[BLYP] V2Nb2CN3 (P4mm), on the lattice of Ti2Nb2CN3: density of states N(E) averaged over approximately E_F ± 0.2 eV = 0.794 states/eV per atom
[optPBE-vdW] CdAs2 (I4_122), (110) biaxial strain, ε = -1.5%: atomic volume = 26.1 Å3/atom
[evGW0@r2SCAN] ordered WSe1.5Te0.5 (P3m1), (0001) biaxial strain, ε = +3%: calculated smallest valence-to-conduction band gap at the same k-point = 1.209 eV
[r2SCAN+D3(BJ)] V2Te (P4/nmm): atomic volume = 17.8 Å3/atom